Computed values

According to GFN1-xTB (tight binding), MoSSe (space group P3m1, no. 156) (remark: doubtful: it relaxed to a cell whose proportions differ from the given one's by over 8%) has an electron effective mass of 0.80 m_e. According to PBEsol, alpha-LiAlO2 (space group R-3m, no. 166) has an electron effective mass of 0.52 m_e. According to r2SCAN+rVV10, Mo4Se3S5 (space group Cm, no. 8) (-3.6% biaxial strain in the (100) plane) (remark: doubtful) has an electron effective mass of 0.48 m_e. According to PBE, TiWO5 (space group Pmc21) (+0.75% shear strain between [001] and [010]) (remark: doubtful: the cell may not be fully relaxed) has an electron effective mass of 1.01 m_e. According to r2SCAN, InAl2GaO6 (space group R3, no. 146) has an electron effective mass of 0.33 m_e. At the r2SCAN level, PbWO4 (space group I41/amd) shows an electron effective mass of 0.90 m_e. At the PBEsol level, KO3Cl (space group R3m) (on the lattice of KO3Br) shows an electron effective mass of 1.34 m_e. According to r2SCAN, Sn9Si3O16 (space group C222, no. 21) (remark: doubtful) has an electron effective mass of 0.50 m_e. At the RPBE level, HgMg3S2Se2 (space group Cmm2, no. 35) shows an electron effective mass of 0.18 m_e. At the LDA level, TiSiO4 (space group Cmmm) (+1% biaxial strain in the (001) plane) shows an electron effective mass of 0.80 m_e. At the revTPSS level, SnSi2C3 (space group P3m1) shows an electron effective mass of 0.29 m_e. At the PBE level, Rb5Cl4I (space group P4/mmm, no. 123) shows an electron effective mass of 0.43 m_e. At the LDA (VWN) level, K2PdF6 (space group Fm-3m) shows an electron effective mass of 1.96 m_e. At the r2SCAN level, a free-standing 2D crystal of GeSb2Se2Te2 (+2% uniaxial strain in its plane, at right angles to a shortest lattice vector) shows an electron effective mass of 0.18 m_e. According to PBEsol, CSi2O6 (space group C222, no. 21) has an electron effective mass of 0.55 m_e. According to PBE, K4NaCl5 (space group C2/m, no. 12) (+1% biaxial strain in the (001) plane) has an electron effective mass of 0.45 m_e.